First-principles data

Q: What does DFT (PBEsol) give for lead zinc copper oxide (Pb₄ZnCuO₆) [C2/m, No. 12] (on the lattice of Ba4ZnCuO6)?
A: The N(E) within ~0.4 eV of EF is 0.163 states/eV per atom, the spin polarisation near the Fermi level is 11.74 % and the max. atomic spin moment ms is 0.453 μB.

Q: What does DFT (r2SCAN) give for CoSiP₂ [C2, No. 5]?
A: The N(E) within ~0.4 eV of EF is 0.475 states/eV per atom and the frequency of the highest optical mode at Γ in the computed cell is 528.3 cm⁻¹.